DFT results

gallosilicate sodalite Na₄Ga₃Si₃O₁₂Cl (at 300 K) was studied in r²SCAN, where its cutoff frequency for 50% of the phonon heat transport equals 39 cm-1 and its cutoff frequency for 90% of the phonon heat transport equals 74 cm-1.
Within r²SCAN, SrGeRuO₅ (C2/c) (at 300 K) is found to have a cutoff frequency for 50% of the phonon heat transport of 57 cm-1 and a cutoff frequency for 90% of the phonon heat transport of 204 cm-1.
Within r²SCAN, YOF (yttrium oxide fluoride) (P2₁/c) (at 600 K) is found to have a cutoff frequency for 50% of the phonon heat transport of 94 cm-1 and a cutoff frequency for 90% of the phonon heat transport of 396 cm-1.
orthorhombic-I zirconium(IV) oxide (Pbca) (at 600 K) was studied in r²SCAN, where its cutoff frequency for 50% of the phonon heat transport equals 89 cm-1 and its cutoff frequency for 90% of the phonon heat transport equals 275 cm-1.
the barium lanthanum yttrium sulfide Ba₃LaYS₆ (R3̄c) (at 300 K) was studied in r2SCAN+rVV10, where its cutoff frequency for 50% of the phonon heat transport equals 37 cm-1 and its cutoff frequency for 90% of the phonon heat transport equals 132 cm-1.
the zinc indium aluminum oxide ZnInAlO₄ (Cmcm) (at 600 K) was studied in r²SCAN, where its cutoff frequency for 50% of the phonon heat transport equals 66 cm-1 and its cutoff frequency for 90% of the phonon heat transport equals 195 cm-1.
Within r²SCAN, the lithium calcium aluminum nitride LiCaAlN₂ (P2₁/c) (at 600 K) is found to have a cutoff frequency for 50% of the phonon heat transport of 99 cm-1 and a cutoff frequency for 90% of the phonon heat transport of 254 cm-1.
Within r²SCAN, the holmium mercury oxide Ho₂HgO₄ (C2/m) (at 300 K) is found to have a cutoff frequency for 50% of the phonon heat transport of 42 cm-1 and a cutoff frequency for 90% of the phonon heat transport of 139 cm-1.
Within r2SCAN+U, Mn2SnO4 (Imma) (at 300 K) is found to have a cutoff frequency for 50% of the phonon heat transport of 58 cm-1 and a cutoff frequency for 90% of the phonon heat transport of 142 cm-1.
La₂AgP₂O (C2/m) (at 300 K) was studied in r²SCAN, where its cutoff frequency for 50% of the phonon heat transport equals 42 cm-1 and its cutoff frequency for 90% of the phonon heat transport equals 134 cm-1.
Within r²SCAN, Ba₄Nb₂TeO₁₂ (R3m) (at 300 K) is found to have a cutoff frequency for 50% of the phonon heat transport of 54 cm-1 and a cutoff frequency for 90% of the phonon heat transport of 179 cm-1.
Within r²SCAN, CuCo4GaS8 (F-43m) (at 300 K) is found to have a cutoff frequency for 50% of the phonon heat transport of 67 cm-1 and a cutoff frequency for 90% of the phonon heat transport of 159 cm-1.
Within r²SCAN, CaMg6ZnO8 (P4/mmm) (at 300 K) is found to have a cutoff frequency for 50% of the phonon heat transport of 71 cm-1 and a cutoff frequency for 90% of the phonon heat transport of 301 cm-1.
Within r²SCAN, InGeF₇ (P2₁) (at 600 K) is found to have a cutoff frequency for 50% of the phonon heat transport of 61 cm-1 and a cutoff frequency for 90% of the phonon heat transport of 516 cm-1.
bixbyite thulium sesquioxide (at 300 K) was studied in r²SCAN, where its cutoff frequency for 50% of the phonon heat transport equals 48 cm-1 and its cutoff frequency for 90% of the phonon heat transport equals 119 cm-1.
Within r2SCAN+rVV10, the calcium tin sulfide Ca₃Sn₂S₇ (P6₃) (at 300 K) is found to have a cutoff frequency for 50% of the phonon heat transport of 40 cm-1 and a cutoff frequency for 90% of the phonon heat transport of 83 cm-1.